BaAuGa (P213) / r2SCAN / R at λ = 450 nm 50 % / R at λ = 550 nm 47 % / R at λ = 633 nm 50 % / R at λ = 650 nm 51 %
Y₂Ga₃Sn (Pmm2) / r2SCAN / R at λ = 450 nm 49 % / R at λ = 550 nm 60 % / R at λ = 633 nm 64 % / R at λ = 650 nm 63 %
Y3RhPt2In2Ge (Amm2) / r2SCAN / R at λ = 450 nm 48 % / R at λ = 550 nm 47 % / R at λ = 633 nm 47 % / R at λ = 650 nm 48 %
TiTa₃Mo₂ (P4/mmm) / r2SCAN / R at λ = 450 nm 51 % / R at λ = 550 nm 53 % / R at λ = 633 nm 58 % / R at λ = 650 nm 57 %